First-principles data

| Compound | Space group | Case | Functional | Remark | Result |
|---|---|---|---|---|---|
| initially bare tetragonal SrTiO3(001), SrO-ended, after replacing 0.8 O per nm² by S | - | 1.21 nm² slab cell | HSE06//r2SCAN+rVV10 | - | highest occupied energy level in the top half of the slab with respect to vacuum -4.94 eV; vacuum-referenced CBM projected on the upper half of the slab -1.85 eV |
| CH2OH on the Ru(10-15) surface at a 2,3-dimethyl-1,3-butadiene precoverage of 1.2 molecules nm⁻² | - | 1.69 nm² cell, dmbd: 2,3-dimethylbutadiene | rev-vdW-DF2 | - | net Bader charge of the adsorbate -0.24 e; work function shift upon adsorption -0.06 eV; wavenumber of the stiffest harmonic adsorbate mode 3298 1/cm |
| hexagonal La2O3 | P-3m1 | C on O's site, net spin 1 μB at charge +1 and 2 μB at charge 0, in a metastable form at charge 0 | HISS + one-dimensional multiphonon theory with HSE06 coupling | one charge is never the lowest (negative U); from an extrapolated curve; near or past the s-wave limit, so it only shows fast capture; such values missed their lab check badly, and real capture can be far faster | direct multiphonon electron capture cross-section at 300 K, charge state +1 3.8e-14 cm² |
| GaN (space group P6_3mc) doped with 6.1×10²⁰ cm⁻³ of Bi replacing 1.39% of the N atoms | - | periodic neutral impurities, r2SCAN lattice of the undoped host, spin-orbit coupling neglected | DFT (r2SCAN) | the same calculation in HSE06 missed its lab check; other states lie between the host-like edges | calculated doping-induced change in the separation of the host-like conduction and valence band edges 0.107 eV |
| amorphous In-Zn oxide (In:Zn = 5:1) | - | O atom (bonded to 3 In at 2.13 to 2.21 Å), defect-free, quenched sample 4 | HSE06 on r2SCAN geometries | such values missed their lab check; a learned potential made the glass | ¹⁷O NMR quadrupolar coupling parameter C_Q -2.38 MHz |
| substrate-free Hf0.5Zr0.5O2 film 6 cation layers thick, cut parallel to the (001) plane of the monoclinic P21/c crystal | - | Hf/Zr planar ordering, 2×1 surface supercell, bare, 2 Lu_Hf and 1 V_O per 53 Å² cell, dopants in the central layers | PBEsol on r2SCAN+rVV10 geometries | not checked against measurements | Lu substitution energy, bixbyite-structure Lu2O3 consumed and monoclinic HfO2 produced 0.531 eV per Lu |
| one C atom on free-standing graphene with a divacancy whose 4 rim atoms are replaced by N and O in turn | - | in its as-landed position | RPBE-D3(0) on r2SCAN+rVV10 geometries | - | net magnetic moment 1.58 Bohr magnetons |
| polar orthorhombic (Pca21) Hf0.25Zr0.75O2 with Ti on 3.12% of the cation sites | - | unstressed, one Zr24Hf7TiO64 SQS, uniform polarization inversion, polar → tetragonal → reversed polar | DFT (r2SCAN) | not checked against measurements | transition-state energy for polarization switching, relative to the initial polar state 44.0 meV per formula unit; relative energy of the reversed state (initial state = 0, dopants not redistributed) 0.4 meV per formula unit; Ps = ΔP/2 along the c axis 50.9 μC/cm² |
| monoclinic gallium oxide | - | (Fe_Ga–Ge_Ga) defect complex, charge 0, spin 2, on the Ga site with 4 O at a mean 1.84 Å and the Ga site with 6 O at a mean 2.00 Å, about C1 symmetry, nucleus: O with 3 Ga at 1.85 to 2.06 Å and 1 Fe at 2.09 Å, 2.09 Å from the atom with the most spin, mean of 2 alike | DD-PBE0 on HSE06 geometries | - | ¹⁷O isotropic hyperfine coupling constant -9.38 MHz; ¹⁷O dipolar hyperfine coupling T (A∥ = a_iso + 2T) -1.78 MHz; Voronoi spin population of the atom 0.040 electrons |
| amorphous Ga-Zn oxide (Ga:Zn = 5:1) | - | Ga atom (bonded to 5 O at 1.90 to 1.96 Å), defect-free, quenched sample 3 | DFT (r2SCAN) | such values missed their lab check; a learned potential made the glass | nuclear quadrupole coupling constant C_Q of ⁷¹Ga 19.0 MHz; ηQ 0.05 |
| H in a subsurface interstice of the Mo/Si-terminated tetragonal MoSi2(110) slab | - | H coverage 9.3 atoms/nm² (5 per cell), most weakly bound atom at its most stable site 2.15–4.3 Å below the surface, the rest staying adsorbed | rev-vdW-DF2 | - | perpendicular height of hydrogen measured from the outermost atoms of the clean surface -3.36 Å; H–Si NN distance 1.79 Å; H–Mo NN distance 1.84 Å; distance from H to its nearest H neighbor in the adlayer 4.86 Å; Bader charge on H -0.53 e |
| oxygen vacancy (V_O) close to the interface between amorphous La2O3 and amorphous HfO2 | - | 4.5 Å into the amorphous La2O3 from interface 2, site bonded to 4 La, EF at the VBM of amorphous La2O3, vs. O2 molecules | HISS | one site in one model; not converged with the cell's size; a lower structure may be missing; not checked against measurements | formation energy, charge state +2 -1.39 eV |